MACE-MPA-0 (machine-learned potential) predicts that the (010) surface of Rb2TiF5 in Immm (12.6 Å film) has a surface energy of 0.41 J/m^2.